Simulation summary

La4N3 [R-3m] by r2SCAN+rVV10 → resistivity–mean free path product along the worst axis 34.3 ×10⁻¹⁶ Ω m², transport spin polarization P_t -28 %
Cu2Au6Zn [P42/mnm] by DFT-r2SCAN → atomic volume 15.8 Å³ per atom